First-principles data

the aqueous cleavage of the Si-O bond of Si(OSi(OH)3)F2-OSi(OH)3 (a cluster model of SiO2) by F⁻ (3 additional explicit H₂O, etchant at 1 mol L⁻¹, associative reaction path) was studied in B3LYP-D4/C-PCM (remark: this method missed its lab check), where its free energy difference at 25 °C between the two points that fix the ωB97M-V barrier (upper minus lower) equals 63.3 kJ mol⁻¹. Within B3LYP-D4/C-PCM, Zr–O bond cleavage in Zr(OH)₃-OZr(OH)₃ (a cluster model of ZrO₂) by F⁻ in aqueous solution (3 added explicit waters, c(etchant) = 1 mol/L, via initial addition of the new group to the metal) (remark: this method missed its lab check; the metal has fewer neighbors than in many solids, so may react far more easily than its film; the metal may hold too few waters; ωB97M-V's barriers on metals are below measured ones; forms with a further bridge, which can be much lower, were left out) is found to have a free energy difference at 25 °C between the two points that fix the ωB97M-V barrier (upper minus lower) of 50.6 kJ mol⁻¹. the aqueous cleavage of the Zn-O bond of Zn(OH)(H2O)2-OZn(OH)(H2O)2 (a cluster model of an oxide of In, Ga, Zn or Sn, such as IGZO or ITO) by Cl⁻ (3 added explicit waters, c(etchant) = 1 mol/L, via initial addition of the new group to the metal) was studied in B3LYP-D4/C-PCM (remark: this method missed its lab check; the metal has fewer neighbors than in many solids, so may react far more easily than its film; the metal may hold too few waters; ωB97M-V's barriers on metals are below measured ones; forms with a further bridge, which can be much lower, were left out), where its free energy difference at 25 °C between the two points that fix the ωB97M-V barrier (upper minus lower) equals 44.9 kJ mol⁻¹. Within B3LYP-D4/C-PCM, the aqueous cleavage of the Hf-O bond of Hf(OH)3-OHf(OH)3 (a cluster model of HfO2) by NH3 (3 further explicit waters, etchant at 1 mol/L, a path on which the metal first binds the new group) (remark: this method missed its lab check; the metal has fewer neighbors than in many solids, so may react far more easily than its film; the metal may hold too few waters; ωB97M-V's barriers on metals are below measured ones; forms with a further bridge, which can be much lower, were left out) is found to have a free energy difference at 25 °C between the two points that fix the ωB97M-V barrier (upper minus lower) of 56.6 kJ mol⁻¹. Within B3LYP-D4/C-PCM, the Si–Si bond-breaking reaction between HF₂⁻ and SiH(GeH₃)₂-SiH₃, a cluster model for SiGe, in water (3 additional explicit H₂O, etchant at 1 mol L⁻¹, associative reaction path) (remark: this method missed its lab check) is found to have a free energy difference at 25 °C between the two points that fix the ωB97M-V barrier (upper minus lower) of 131.0 kJ mol⁻¹. Within B3LYP-D4/C-PCM, the aqueous cleavage of the Sn-O bond of Sn(OH)3-OIn(OH)2(H2O) (a cluster model of an oxide of In, Ga, Zn or Sn, such as IGZO or ITO) by OH⁻ (3 extra explicit H2O, [etchant] = 1 M, hydrolysis pathway) (remark: this method missed its lab check; the metal has fewer neighbors than in many solids, so may react far more easily than its film; the metal may hold too few waters; ωB97M-V's barriers on metals are below measured ones; forms with a further bridge, which can be much lower, were left out) is found to have a free energy difference at 25 °C between the two points that fix the ωB97M-V barrier (upper minus lower) of 41.1 kJ mol⁻¹. the aqueous cleavage of the Si-N bond of Si(NH2)3-NH2 (a cluster model of silicon nitride) by NH2OH (by its O) (3 additional explicit H₂O, etchant at 1 mol L⁻¹, associative reaction path) was studied in B3LYP-D4/C-PCM (remark: this method missed its lab check; ωB97M-V's Si-N barriers are far below those from measured etch rates), where its free energy difference at 25 °C between the two points that fix the ωB97M-V barrier (upper minus lower) equals 65.6 kJ mol⁻¹. the oxidation of the In–As bond in In(OH)₂(H₂O)-AsH₂ (a cluster model of InAs) by aqueous H₂O₂ in the presence of H₃O⁺ (+3 explicit H2O, [preassociated etchant] = 1 M, stepwise oxidation) was studied in B3LYP-D4/C-PCM (remark: this method missed its lab check; B3LYP-D4 and ωB97M-V disagree, so the saddle may be misplaced; the metal has fewer neighbors than in many solids, so may react far more easily than its film; the metal may hold too few waters; ωB97M-V's barriers on metals are below measured ones), where its free energy difference at 25 °C between the two points that fix the ωB97M-V barrier (upper minus lower) equals 89.1 kJ mol⁻¹. Within B3LYP-D4/C-PCM, the aqueous cleavage of the Al-O bond of [C2H8AlO8]⁺ (SMILES O=C1[O][Al+:1](<-[OH2])(<-[OH2])(<-[OH2])(<-[OH2:2])[O]C1=O, between its mapped atoms) by water (microsolvated by 3 additional waters, water exchange in pure water) (remark: this method missed its lab check; ωB97M-V's barriers on metals are below measured ones) is found to have a free energy difference at 25 °C between the two points that fix the ωB97M-V barrier (upper minus lower) of 32.5 kJ mol⁻¹. Within B3LYP-D4/C-PCM, the Y-O hydrolysis step in acidic wet etching of Y₂O₃ (modeled by the Y(OH)₂(H₂O)-OY(OH)₂(H₂O) cluster) with aqueous H₃O⁺ (3 extra explicit H2O, [etchant] = 1 M, hydrolysis pathway) (remark: this method missed its lab check; the metal has fewer neighbors than in many solids, so may react far more easily than its film; the metal may hold too few waters; ωB97M-V's barriers on metals are below measured ones; forms with a further bridge, which can be much lower, were left out) is found to have a free energy difference at 25 °C between the two points that fix the ωB97M-V barrier (upper minus lower) of 51.3 kJ mol⁻¹. Within B3LYP-D4/C-PCM, the aqueous cleavage of the Si-Cl bond of SiH(SiH3)2-Cl (a cluster model of silicon after a halogen's etch) by F⁻ (3 further explicit waters, etchant at 1 mol/L, associative path) (remark: this method missed its lab check; rough, as its top isn't a saddle) is found to have a free energy difference at 25 °C between the two points that fix the ωB97M-V barrier (upper minus lower) of 23.3 kJ mol⁻¹. Within B3LYP-D4/C-PCM, Si-O bond breaking by H₃PO₄(aq) in a cluster model of HSQ (SiH₂(OH)-OSiH₃) (3 additional explicit H₂O, etchant at 1 mol L⁻¹, associative reaction path) (remark: this method missed its lab check) is found to have a free energy difference at 25 °C between the two points that fix the ωB97M-V barrier (upper minus lower) of 70.1 kJ mol⁻¹. the reaction Si(SiH₃)₂(OH)-SiH₃ + F⁻ (Si-Si cleavage, aqueous, Si cluster model) (1 further explicit water, etchant at 1 mol/L, associative path) was studied in B3LYP-D4/C-PCM (remark: this method missed its lab check; B3LYP-D4 and ωB97M-V disagree, so the saddle may be misplaced; with so few waters the separated reactants lie too high, so the etchant seems too reactive), where its free energy difference at 25 °C between the two points that fix the ωB97M-V barrier (upper minus lower) equals 60.6 kJ mol⁻¹. Si–Si bond cleavage by water in the Si cluster model Si(SiH₃)₃-SiH₃ in the aqueous phase (microsolvated by 3 additional waters, in pure water, direct adduct-free channel) was studied in B3LYP-D4/C-PCM (remark: this method missed its lab check), where its free energy difference at 25 °C between the two points that fix the ωB97M-V barrier (upper minus lower) equals 169.2 kJ mol⁻¹. Within B3LYP-D4/C-PCM, the breaking of the Si-N bond of the SiN_x model cluster Si(NH₂)₂(OH)-NH₂ by the HF/H₃O⁺ pair in water (3 more waters included explicitly, 1 mol dm⁻³ etchant with its components already associated, proceeds associatively) (remark: this method missed its lab check; another path, with a much lower barrier, may be taken instead; ωB97M-V's Si-N barriers are far below those from measured etch rates) is found to have a free energy difference at 25 °C between the two points that fix the ωB97M-V barrier (upper minus lower) of 37.1 kJ mol⁻¹. the aqueous cleavage of the Ge-Si bond of Ge(OH)2F-SiH3 (a cluster model of SiGe) by F⁻ (3 further explicit waters, etchant at 1 mol/L, associative path) was studied in B3LYP-D4/C-PCM (remark: this method missed its lab check; B3LYP-D4 and ωB97M-V disagree, so the saddle may be misplaced; ωB97M-V's barriers for Ge and SiGe are far above those from measured etch rates), where its free energy difference at 25 °C between the two points that fix the ωB97M-V barrier (upper minus lower) equals 185.6 kJ mol⁻¹.